Computed values

We ran HSE06 ΔSCF on r2SCAN geometries on an O atom (neighbours Ga at 1.82 Å (which has 4 O), Zn at 1.92 Å (4 O), Zn at 2.01 Å (4 O); 3.04 Å from the defect) at an O vacancy holding two H (charge 0; as two H on metals; the missing O was bonded to 1 Ga and 3 Zn; nearest metals Zn at 1.7 Å, Zn at 1.9 Å, Zn at 2.5 Å, Ga at 3.1 Å and In at 3.4 Å) in amorphous InGaZnO4 (remark: not checked against measurements; a learned potential made the glass) and found that its O 1s core-level shift (CLS) from the mean O binding energy in the pristine film is -0.45 eV.

When C on O's site in α-quartz SiO2 (P3221) (charge -2, atom: O with 1 Si at 1.54 Å, 1.9 Å from the defect) is calculated with HSE06 ΔSCF on r2SCAN geometries (remark: such values missed their lab check), the O 1s core-level shift (CLS) referenced to the ideal bulk crystal is -5.75 eV.